LiAsO2 in P21/c | DFT-HSE06 | calculated least direct gap: 5.12 eV | calculated band gap with spin-orbit coupling: 4.99 eV
AgBiZnO₄ (silver bismuth zinc oxide) in Imma | DFT-HSE06 | calculated least direct gap: 0.48 eV | calculated band gap with spin-orbit coupling: 0.37 eV | calculated least direct gap with spin-orbit coupling: 0.43 eV
K₃IrH₆ (potassium iridium hydride) in Fm-3m | DFT-HSE06 | calculated least direct gap: 4.63 eV | calculated band gap with spin-orbit coupling: 4.27 eV | calculated least direct gap with spin-orbit coupling: 4.28 eV
As2 Cs1 S4 in P-1 | DFT-HSE06 | calculated least direct gap: 2.78 eV | calculated band gap with spin-orbit coupling: 2.56 eV
Cm(OH)₂Cl in P2₁/m | DFT-HSE06 | calculated least direct gap: 6.49 eV | calculated band gap with spin-orbit coupling: 5.75 eV
CoScF₅ (cobalt scandium fluoride) in C2/c | DFT-HSE06 | calculated least direct gap: 5.35 eV
Rb₅SrNbP₄ (rubidium strontium niobium phosphide) in Cc | DFT-HSE06 | calculated least direct gap: 1.73 eV | calculated band gap with spin-orbit coupling: 1.64 eV
C₅H₃CuN₅O₂ in C2/c | DFT-HSE06 | calculated least direct gap: 2.96 eV
TlNiInCl₆ (thallium nickel indium chloride) in P312 | r2SCAN+U+rVV10 | calculated least direct gap: 3.02 eV | calculated band gap with spin-orbit coupling: 2.93 eV
SrAlF5 in P212121 | DFT-HSE06 | calculated least direct gap: 9.82 eV | calculated band gap with spin-orbit coupling: 9.82 eV
C10H12Br10S8 in P-1 | DFT-HSE06 | calculated least direct gap: 2.11 eV | calculated band gap with spin-orbit coupling: 2.05 eV
SrIn₂P₂ (strontium indium phosphide) in P2₁/m | DFT-HSE06 | calculated least direct gap: 1.00 eV | calculated band gap with spin-orbit coupling: 1.00 eV
BiPdO₃ (bismuth palladium oxide) in P2₁/m | DFT-HSE06 | calculated least direct gap: 1.43 eV | calculated band gap with spin-orbit coupling: 1.36 eV | calculated least direct gap with spin-orbit coupling: 1.37 eV
CrSnRuO₆ (chromium tin ruthenium oxide) in P4₂nm | DFT-HSE06 | calculated least direct gap: 1.24 eV
rhombohedral holmium oxyfluoride | DFT-HSE06 (remark: 4f levels left out) | calculated least direct gap: 6.77 eV
Rb₂MnTiS₄ (rubidium manganese titanium sulfide) in Fddd | DFT-HSE06 | calculated least direct gap: 2.69 eV
Rb₃PaSn₂S₆ (rubidium protactinium tin sulfide) in C2/m | DFT-HSE06 | calculated least direct gap: 2.18 eV | calculated band gap with spin-orbit coupling: 1.97 eV | calculated least direct gap with spin-orbit coupling: 2.08 eV
RbBiCo₂Cl₈ (rubidium bismuth cobalt chloride) in R-3 | DFT-HSE06 | calculated least direct gap: 4.09 eV | calculated band gap with spin-orbit coupling: 3.48 eV
Rb₃YAc₂S₆ (rubidium yttrium actinium sulfide) in C2/m | DFT-HSE06 | calculated least direct gap: 3.73 eV | calculated band gap with spin-orbit coupling: 3.52 eV | calculated least direct gap with spin-orbit coupling: 3.66 eV
K₃Tm₂YSe₆ (potassium thulium yttrium selenide) in C2/m | DFT-HSE06 (remark: 4f levels left out) | calculated least direct gap: 3.33 eV
RaBi₂F₁₂ (radium bismuth fluoride) in P1 | DFT-HSE06 | calculated least direct gap: 4.71 eV | calculated band gap with spin-orbit coupling: 4.71 eV | calculated least direct gap with spin-orbit coupling: 4.75 eV
K₂Zn₂Mo₃O₁₂ (potassium zinc molybdenum oxide) in P2₁/c | DFT-HSE06 | calculated least direct gap: 5.08 eV | calculated band gap with spin-orbit coupling: 5.06 eV
C₁₃H₁₆O₂ in P-1 | DFT-HSE06 | calculated least direct gap: 3.81 eV | calculated band gap with spin-orbit coupling: 3.69 eV
Cs₃Mg₂HgCl₉ (cesium magnesium mercury chloride) in P-3m1 | r2SCAN+rVV10 | calculated least direct gap: 2.68 eV | calculated band gap with spin-orbit coupling: 2.59 eV